Task: estimate the DD-PBE0 on HSE06 geometries result for a defect pair of zinc substituting for aluminum and carbon substituting for aluminum in corundum (aluminum oxide) (charge +3, spin 3/2, about C3 symmetry, nucleus: Al with 6 O at 1.81 to 2.03 Å, 1.93 Å from the atom with the most spin, mean of 3 alike) (remark: a state with opposed spins is lower; the ground state is unsure; the isotropic part lacks core polarization).
Answer: isotropic ²⁷Al hyperfine coupling a -7.88 MHz and axial ²⁷Al hyperfine coupling b (A∥ = a + 2b) 0.44 MHz

Q: What does r2SCAN give for a Zn atom (bonded to 4 O; 3.38 Å from the defect) at interstitial H (charge +1; as a hydroxyl; nearest metals Zn at 2.3 Å, Zn at 2.4 Å, Zn at 2.5 Å, Zn at 2.5 Å and Zn at 2.8 Å) in amorphous In-Zn oxide (In:Zn = 1:5) (remark: such values missed their lab check; a learned potential made the glass)?
A: The quadrupole coupling C_Q of ⁶⁷Zn is 13.9 MHz and the field-gradient asymmetry η is 0.86.

Task: estimate the PBEsol on r2SCAN geometries result for tin diffusing by the vacancy mechanism in hexagonal niobium nitride (space group P-6m2, hexagonal) (occupying the Nb lattice site, associated with a missing Nb atom) (remark: not checked against measurements; activation energies built on it missed their lab check).
Answer: migration barrier (within the (001) plane) 3.24 eV, upper bound on the migration barrier (in all three dimensions) 3.42 eV and top of the highest hop in which the guest moves (above the lowest guest-vacancy pair) 1.31 eV

Task: estimate the PBEsol result for the band of the rock of CH3 bonded to Si (mixed with the antisymmetric Si-C stretch of CH3 bonded to Si; the 2nd highest in wavenumber of 3 such; 2 modes per cell) at the reacting site after the step SiMe3(NMe2) → SiMe3* + NMe2* on bare Ag(111) (1.2 nm² cell) (remark: not checked against measurements; the product may have lower forms).
Answer: infrared intensity (per cell, field normal to the surface) 0.1 km/mol

Task: estimate the r2SCAN+rVV10 with HSE06 band edges result for an interstitial manganese atom in rhombohedral antimony(III) telluride (remark: a lower state may be missing; a further charge may be stable; this method missed its lab check).
Answer: highest stable charge 2 e and lowest stable charge 1 e

Q: What does ωB97M-V//r2SCAN+rVV10 give for the etch step *HfF4 + *O + HF(g) + HF(g) → *HfF4-F + *O-H + HF(g) (HF splitting its H-F bond over HfF4 and O, with a second HF as the proton's relay) on fluorinated m-HfO2(-111) with 18.3 F/nm² (bonded neighbors of one Hf in the initial state: O (1.96, 1.98, 2.22 Å), F (2.01, 2.05, 2.14, 2.34 Å), lateral cell area 1.31 nm²) (remark: not checked against measurements; the product is barely a minimum; the surface is metastable, as it has a lower form)?
A: The reverse barrier (from the adsorbed products) is 0.07 eV.

Task: estimate the PBEsol (partly with r2SCAN force constants) + T-matrix and Boltzmann transport result for an interstitial aluminum atom in beta-gallium(III) oxide (+3 charge state, excluding phonon scattering by free carriers, isotropic average) (remark: the same calculation in r2SCAN missed its lab check on dopants that give free carriers; the defect's scattering is probably a little low).
Answer: threshold defect concentration (lowering the lattice thermal conductivity at 300 K by 10%) 1.7e+19 cm⁻³ and threshold defect concentration (lowering the lattice thermal conductivity at 300 K by 50%) 2.8e+20 cm⁻³

Task: estimate the harmonic transition-state theory on rev-vdW-DF2 result for the reaction Rh(EtCp)(chd)* + O* → Rh(EtCp)* + cyclo[CH(O)CHCH2CH2CHCH]* on Rh(211) precovered with 7.9 O per nm² (1.78 nm² cell, chd: 1,3-cyclohexadiene) (remark: this method missed its lab check on clean surfaces' barriers; the layer rearranges into a higher form than its reference, and a lower one may exist; an adsorbate's ring lies on the surface, and has nearly left its metal; the barrier may be too high, as the path starts above the reactants' lowest state; the barrier may be too low, as DFT didn't follow the whole path; DFT didn't follow the whole path; may be too fast, as any rise to the separated fragments isn't counted).
Answer: log10 of the forward rate constant in s⁻¹ (200 °C, per site at unit coverages) -17.2, log10 of the forward rate constant in s⁻¹ (300 °C, per site at unit coverages) -11.9 and log10 of the forward rate constant in s⁻¹ (400 °C, per site at unit coverages) -8.2

Task: estimate the optB88-vdW//rev-vdW-DF2 result for Pt(PF3)2 adsorbed on Si-terminated PtSi(011) (axes b < a < c) precovered with 10.1 Si per nm² (A = 1.58 nm²) (remark: the same calculation in rev-vdW-DF2 missed its lab check on clean surfaces).
Answer: formation energy (against Pt(s), HF(g), PH3(g) and H2(g)) -5.83 eV and change in adsorption energy from the clean surface (positive if weaker) -0.29 eV

Q: What does PBEsol on r2SCAN geometries give for an extra Cd atom in porous organosilicate glass (SiCOH) with two methyl groups to three Si (mean over cells' lowest sites) (remark: not checked against measurements; the glass is a bond-switching model)?
A: The transition level above valence band (+2/+1) is 1.38 eV and the transition level above valence band (+1/0) is 1.56 eV.

Q: What does HSE06 give for In on Hf's site near the interface of amorphous HfO2 on amorphous In2O3 (5.4 Å into the amorphous HfO2 from interface 1, at a site bonded to 7 O) (remark: one site in one model; a metastable level; includes a wider rearrangement of the stack; involves a charge at which the stack's own anions bond to each other; this method missed its lab check; includes rebonding)?
A: The mass-weighted displacement ΔQ between the charge states (+1/0) is 22.5 amu^½ Å.

Task: estimate the PBEsol on r2SCAN geometries result for a single interstitial Hf atom in a-Ru80P20 (optimized from starting points in the largest free-volume pockets, avg. over sites) (remark: not checked against measurements; a learned potential made the glass).
Answer: solution energy (against bulk Hf) -0.88 eV

Task: estimate the r2SCAN ΔSCF on r2SCAN+rVV10 geometries result for a C atom (in C4H10Ga; bonded to 2 H, C and Ga; C-C 1.53 Å, C-Ga 1.97 Å) of the adsorbed product of the step O-H* + GaEt3 → O-GaEt2* + C2H6 on hydroxylated bixbyite In2O3(111), with 3.4 bridging OH per nm² (coverage 0.56 per nm²) (remark: not checked against measurements; the product may have lower forms).
Answer: core-level C 1s binding-energy shift (relative to C bonded to 2 H, C and Ga in gaseous GaEt3) -1.73 eV, initial-state part of the C 1s shift (relative to C bonded to 2 H, C and Ga in gaseous GaEt3) -0.74 eV and final-state (screening) part of the C 1s shift (relative to C bonded to 2 H, C and Ga in gaseous GaEt3) -0.99 eV

Task: estimate the r2SCAN result for a freestanding 0.44 nm thick membrane with (110) surface orientation, made of tetragonal Os2Al3 (space group I4/mmm, tetragonal) (2-atomic-layer-thick film) (remark: this method missed its lab check on elements' work functions).
Answer: work function 4.62 eV

Q: What does ωB97M-V//r2SCAN+rVV10 give for NH2 on the (101) surface of α-cristobalite SiO2 carrying 4.9 OCH3 groups per nm² (coverage 0.61 per nm², reacted: split into CH4N (with CH3 from the surface, unbound) and H (on O), 1 N-H bond opened) (remark: not checked against measurements; other products may be lower)?
A: The reactive adsorption energy from the gas (negative if exothermic) is -1.01 eV.

Task: estimate the rev-vdW-DF2//r2SCAN+rVV10 result for the ligand transfer F* + SiBr4 → Br* + SiFBr3, which hands Br to a top Zn atom (originally bonded to 5 F) on ZnF2(110) (1.65 nm² cell) (remark: not checked against measurements).
Answer: energy of the most strongly bound state found (relative to the separated reactants) -1.57 eV and reaction energy (from the most strongly bound state found to the separated products) 0.65 eV

Task: estimate the HSE06 result for platinum substituting for aluminum in w-aluminum nitride (total spin moment of 1 μB in the -2 charge state and 0 μB in the -3 charge state) (remark: such values missed their lab check).
Answer: relaxation energy (charge -2, from the geometry of charge -3) 0.93 eV, Huang Rhys factor (charge -2, from the geometry of charge -3) 52, effective phonon energy (charge -2, along the -2/-3 configuration coordinate) 14 meV, relaxation energy (charge -3, from the geometry of charge -2) 0.94 eV, Huang Rhys factor (charge -3, from the geometry of charge -2) 44 and effective phonon energy (charge -3, along the -2/-3 configuration coordinate) 18 meV

Task: estimate the DD-PBE0 + transition-state theory with r2SCAN prefactors result for an H-occupied O vacancy in amorphous In-Si oxide with In:Si = 14:1 (averaged over sites) (remark: a learned potential made the glass; not checked against measurements; in r2SCAN it would probably ionise first at some sites).
Answer: log10 of the lowest-barrier hop's rate per second (charge +1, from H on metal to a hydroxyl, at 100 °C) -0.2, log10 of the lowest-barrier hop's rate per second (charge +1, from H on metal to a hydroxyl, at 250 °C) 3.6 and log10 of the lowest-barrier hop's rate per second (charge +1, from H on metal to a hydroxyl, at 400 °C) 5.8

Task: estimate the RPBE result for a single H adatom on Mg(0001) (remark: the same calculation in r2SCAN+rVV10 missed its lab check on barriers).
Answer: hopping diffusion barrier in the easiest direction 0.157 eV

Task: estimate the rev-vdW-DF2 on r2SCAN+rVV10 geometries result for the reaction Si-C + HCl → Si-Cl + H-C of one molecule with one Si-C bond in hydrogen-free a-SiOC containing 9 at.% carbon (Si42C10O64 cell) (for a single site chosen for its low-energy transition state, bond length 1.88 Å, the Si under attack bound to 2 O and 2 C and the departing C to 4 Si, Si–C–Si angles to the bond 87°, 109° and 139°) (remark: barely checked against measurements; the glass is a bond-switching model; probably about 0.2 eV too low, to judge by coupled cluster on molecules).
Answer: transition-state energy (relative to the free gas and the empty glass) 1.38 eV and activation barrier (from the molecule's lowest state beside the bond) 1.78 eV

Task: estimate the LAK on r2SCAN geometries result for an O atom (bonded to 2 In and 1 Ga; 3.21 Å from the defect) at interstitial H (charge -1; as H on metal; nearest metals In at 1.8 Å, In at 2.1 Å, In at 3.1 Å, Ga at 3.3 Å and Ga at 3.3 Å) in In-Ga-O in the amorphous phase (In:Ga at. ratio 1:1) (remark: such values missed their lab check; a learned potential made the glass; usually not the lowest form at this charge; includes a lasting rearrangement of the glass).
Answer: quadrupole coupling C_Q of ¹⁷O 2.61 MHz

Q: What does HSE06 on r2SCAN geometries give for Tl-substituted 3C-SiC (F-43m) at a doping level of 1.5×10²¹ atoms/cm³ (3.12% of C lattice positions) (non-SOC calculation, ordered array of neutral impurities, host at its undoped r2SCAN lattice constants) (remark: not checked against measurements; one dopant per cell can't show mixed charge states)?
A: The number of free carriers per dopant in the host's bands is 0.00.

Task: estimate the harmonic transition-state theory on rev-vdW-DF2 result for Al(CH3CH(CH2)CH3)3Cl* ⟶ Al(CH3CH(CH2)CH3)2Cl* + CH3CH(CH2)CH3* over Al-terminated D023-ZrAl3(110) (remark: this method missed its lab check on barriers; the barrier may be too low, as DFT didn't follow the whole path).
Answer: log10 of the forward rate constant in s⁻¹ (200 °C) 9.5, log10 of the forward rate constant in s⁻¹ (300 °C) 10.3, log10 of the forward rate constant in s⁻¹ (400 °C) 10.8 and log10 of the backward rate constant in s⁻¹ (300 °C, per site at unit coverages) 4.9

Task: estimate the HSE06 on r2SCAN geometries result for an O atom (bonded to 1 In, 1 Ga and 1 Zn at 1.85 to 2.01 Å) in amorphous In-Ga-Zn oxide (In:Ga:Zn = 1:3:6) (defect-free, quenched sample 7) (remark: such values missed their lab check; a learned potential made the glass).
Answer: quadrupole coupling C_Q of ¹⁷O 5.32 MHz

Task: estimate the r2SCAN result for an O atom (bonded to 2 In and 2 Ga; 2.78 Å from the defect) at interstitial H (charge +1; as a hydroxyl; nearest metals Ga at 2.3 Å, Ga at 2.6 Å, In at 2.7 Å, Ga at 2.8 Å and In at 3.0 Å) in amorphous oxide with a metal composition of In:Ga:Zn = 1:2:1 (remark: such values missed their lab check; a learned potential made the glass).
Answer: quadrupole coupling C_Q of ¹⁷O -2.14 MHz and field-gradient asymmetry η 0.84

Task: estimate the r2SCAN+rVV10//rev-vdW-DF2 result for HF adsorbed on Si-terminated MnP-structured RhSi(011) (b < a < c) precovered with 10.1 F nm⁻² (A = 1.58 nm²) (remark: the same calculation in rev-vdW-DF2 missed its lab check on clean surfaces; the surface itself rearranges; the layer rearranges into a lower form than its reference; the layer has a lower arrangement that the search missed; may include a further rebuilding of the surface).
Answer: adsorption energy (negative if bound) -0.51 eV and change in adsorption energy from the clean surface (positive if weaker) -0.16 eV

Q: What does LC-ωPBE-D3(BJ)/SMD//B3LYP-D4 give for the cleavage of the Ta–O bond by aqueous OH⁻ in the TaO(OH)2-OTaO(OH)2 cluster model of Ta2O5 (hydrolysis in 1 M etchant with 4 extra explicit solvent waters) (remark: this method missed its lab check; the metal has fewer neighbors than in many solids, so may react far more easily than its film; the metal may hold too few waters; ωB97M-V's barriers on metals are below measured ones; forms with a further bridge, which can be much lower, were left out)?
A: The Gibbs energy barrier at 25 °C (largest rise from the reactants or any minimum reached first) is 56.3 kJ/mol and the log10 of the Eyring rate per bond in s⁻¹ (25 °C, 1 mol/L of etchant) is 2.9.

Task: estimate the r2SCAN result for Sn replacing Ga near the interface of an amorphous Al2O3 layer on amorphous InGaZnO4 (0.4 Å into the amorphous InGaZnO4 from interface 2, at a site bonded to 5 O, Fermi level at the VBM of amorphous InGaZnO4, against grey Sn and α-Ga) (remark: one site in one model; not checked against measurements).
Answer: formation energy (charge +1) -0.92 eV

Q: What does LAK on r2SCAN geometries give for an O atom (bonded to 1 In and 2 Zn; 2.51 Å from the defect) at an O vacancy holding one H (charge -1; as H on metal; the missing O was bonded to 2 In, 1 Ga and 1 Zn; nearest metals Ga at 2.1 Å, In at 2.2 Å, Zn at 2.2 Å, In at 2.4 Å and Zn at 3.2 Å) in amorphous oxide with a metal composition of In:Ga:Zn = 1:3:2 (remark: such values missed their lab check; a learned potential made the glass; it may ionize in a larger cell; metals trap two of the electrons, and in HSE06 such forms are almost never as stable as charge +1)?
A: The quadrupole coupling C_Q of ¹⁷O is 3.83 MHz.

Q: What does HSE06 ΔSCF give for an O atom (bonded to 3 Zr at 2.02 to 2.12 Å; 2.7 Å from the defect's centre; 4.3 Å into the amorphous ZrO2 from the interface) at an O vacancy (charge +1; spin moment 1 μB; 5.6 Å into the amorphous ZrO2 from the interface) in a stack of amorphous ZrO2 on amorphous Al2O3 (remark: atoms' shifts narrowly missed their lab check; one small model of the interface; the mean of any spin-split line; includes a wider rearrangement of the stack)?
A: The core-level O 1s binding-energy shift (relative to the mean line inside the amorphous ZrO2 without the defect) is -0.12 eV.

Q: What does HSE06 on r2SCAN geometries give for Si-site Nb at the 90° C-core Shockley partial in cubic silicon carbide (space group F-43m, cubic) (Burgers vector 1/6⟨112⟩, line along ⟨110⟩, glide plane (111), core structure: glide set, with the double-period reconstruction, one defect per 12.3 Å of line) (remark: the same calculation in r2SCAN missed its lab check in Si)?
A: The binding energy to the dislocation (positive if they attract, charge +1) is 0.97 eV.

Q: What does transition-state theory on RPBE with r2SCAN+rVV10's prefactor give for one adsorbed Ga atom on an Au(100) substrate (remark: the same calculation in r2SCAN+rVV10 missed its lab check on barriers)?
A: The rate per path of hopping in the easiest direction (25 °C) is 460000 s⁻¹, the rate per path of hopping in the easiest direction (100 °C) is 1.1e+07 s⁻¹, the rate per path of hopping in the easiest direction (250 °C) is 4.5e+08 s⁻¹ and the rate per path of hopping in the easiest direction (400 °C) is 3.5e+09 s⁻¹.